First-principles data

a-InGaZnO4 (cooling rate 3 K/ps), O atom (bonded to 1 In and 2 Ga at 1.86 to 2.10 Å), defect-free, quenched sample 7
functional: LAK on r²SCAN geometries
remark: such values missed their lab check; a learned potential made the glass
¹⁷O quadrupolar coupling constant C_Q: 4.48 MHz